Calculated properties

According to rev-vdW-DF2, Si-terminated C54-TiSi2(111) with one outermost-layer Si atom replaced by H (axes a < b < c, H sits at the side of the vacancy, whose formation is included) (remark: this method missed its lab check on pure metals; the clean surface is partly reconstructed) has a substitution energy (H taken from gaseous ½ H2, Si returned to solid Si) of 0.13 eV and an energy of the impurity at this site relative to the same kind of site 4.4 Å deep (negative means more stable here) of -1.74 eV.
At the rev-vdW-DF2 level, Ta substituting for one Ru atom at a depth of 2.1 Å in Ru(0001) (remark: this method missed its lab check on pure metals) shows a reaction energy ΔE for host + Ta(s) → Ta-substituted host + Ru(s) of -1.11 eV and an energy of the impurity at this site relative to the same kind of site 4.2 Å deep (negative means more stable here) of -0.48 eV.
At the BEEF-vdW on rescaled rev-vdW-DF2 geometries level, Zn in place of one Al atom 2.3 Å below the Al-terminated θ-CuAl2(001) surface (remark: the same calculation in rev-vdW-DF2 missed its lab check on pure metals; run without spin, though it may be magnetic) shows a reaction energy ΔE for host + Zn(s) → Zn-substituted host + Al(s) of 0.24 eV and an energy of the impurity at this site relative to the same kind of site 4.7 Å deep (negative means more stable here) of 0.00 eV.
At the rev-vdW-DF2 level, Ti substituting for one Si atom at a depth of 3.0 Å in Si-terminated NiSi2(111) (remark: this method missed its lab check on pure metals) shows a reaction energy ΔE for host + Ti(s) → Ti-substituted host + Si(s) of -0.77 eV and an energy of the impurity at this site relative to the same kind of site 4.6 Å deep (negative means more stable here) of -0.20 eV.